Simulation summary

compound	symmetry	functional	remark	result
Ag$_{2}$BaS$_{3}$SeSi	#1	r2SCAN	-	lattice constant a 6.279 Å; lattice constant b 6.317 Å; lattice constant c 6.321 Å; density 4.813 g/cm³; mean distance to the nearest neighbour 2.385 Å
V5MoC4	P4/m	BLYP	-	density of states within about 0.2 eV of the Fermi level 0.502 states/eV per atom
Ag$_{4}$Al$_{5}$	#2	MACE-MPA-0 (machine-learned potential)	without LO-TO splitting	highest zone-center phonon frequency 229 cm-1
Ir$_{2}$Mg$_{3}$Sc$_{3}$	#189	HSE06	-	density of states within about 0.2 eV of the Fermi level 0.455 states/eV per atom; shear modulus (Hill average) 34.19 GPa; Young's modulus (Hill average) 91.28 GPa; elastic constant C11 133.5 GPa; elastic constant C12 86.64 GPa; elastic constant C13 58.58 GPa
B$_{2}$CdF$_{2}$O$_{3}$	#157	HSE06	-	calculated smallest direct gap 5.012 eV; hole mass (harmonic mean over directions) 1.611 m_e
ordered W$_{0.6}$Mo$_{0.4}$N	#8	PET-OMat-S (machine-learned potential)	without LO-TO splitting	highest zone-center phonon frequency 567 cm-1
CuI$_{6}$Na	#2	HSE06	-	calculated band gap 0.87 eV
Ag$_{4}$BiSbSn$_{2}$	#22	PBEsol	doubtful: the cell's symmetry or starting geometry may have kept it from a lower structure	lattice constant c 11.40 Å